r²SCAN+rVV10 predicts that the (10-14) surface of CaGe3Te4 (R3m, rhombohedral) has an E_surf of 0.5 J m⁻². r²SCAN+rVV10 gives the (001) surface of CsBaAsSe4 (Pnma, orthorhombic) an E_surf of 0.3 J m⁻². PBEsol predicts that the (10-12) surface of Sc4AsSe3 (P-3m1) has an E_surf of 1.1 J m⁻². r2SCAN gives the (110) surface of LaAgTi2O6 (Pc, monoclinic) an E_surf of 1.0 J m⁻². r²SCAN+rVV10 predicts that the (010) surface of RbAgCdTe2 (Cccm, orthorhombic) (remark: may be polar) has an E_surf of 0.7 J m⁻². r²SCAN+D4 gives the (111) surface of C2H6B2F2 (P-1, triclinic) an E_surf of 0.1 J m⁻². r2SCAN gives the (001) surface of tungstic oxide (WO3) (P2, monoclinic) (remark: perhaps lowered by a distortion) an E_surf of 0.6 J m⁻². r2SCAN gives the (011) surface of Cs2RbKHf2Mo2N8 (P21, monoclinic) an E_surf of 1.2 J m⁻². r²SCAN+U gives the (211) surface of cubic strontium manganite an E_surf of 1.4 J m⁻². PBEsol predicts that the (110) surface of MgCoIn2 (P42/mnm, tetragonal) (spin polarization neglected) has an E_surf of 1.2 J m⁻². r2SCAN gives the (100) surface of HfZrN (Cmmm, orthorhombic) an E_surf of 2.3 J m⁻². PBEsol predicts that the (010) surface of Rb4La2BiSbF16 (P1, triclinic) (alternative termination) has an E_surf of 0.3 J m⁻². r²SCAN+rVV10 gives the (0001) surface of PdPt2Te3 (P63/mmc, hexagonal) an E_surf of 0.4 J m⁻². r²SCAN+rVV10 predicts that the (710) surface of HgSnSe3 (C222, orthorhombic) has an E_surf of 0.5 J m⁻². r2SCAN predicts that the (111) surface of NbVB2 (Amm2, orthorhombic) has an E_surf of 3.2 J m⁻². r2SCAN predicts that the (111) surface of PaB12 (Fm-3m, cubic) has an E_surf of 3.1 J m⁻². PBEsol gives the (21-31) surface of YCuZn4 (P-6m2, hexagonal) an E_surf of 1.5 J m⁻². r²SCAN+rVV10 gives the (11-20) surface of SbAsTe2S (P3m1, trigonal) an E_surf of 0.4 J m⁻². r2SCAN predicts that the (110) surface of MgAl2Nb4O10 (Pnnm, orthorhombic) has an E_surf of 1.8 J m⁻². PBEsol predicts that the (001) surface of Hf3RhO (Cmcm) has an E_surf of 1.9 J m⁻². r2SCAN gives the (012) surface of RbBa3O2 (Pmmn, orthorhombic) an E_surf of 0.2 J m⁻². r²SCAN+rVV10 predicts that the (111) surface of RbGe (P-43n) (remark: may be polar) has an E_surf of 0.5 J m⁻². r²SCAN+rVV10 predicts that the (110) surface of Ag2HgGeS4 (I-4, tetragonal) has an E_surf of 0.5 J m⁻². r2SCAN gives the (111) surface of L12 Pt3Ga (Pm-3m, cubic) an E_surf of 1.6 J m⁻².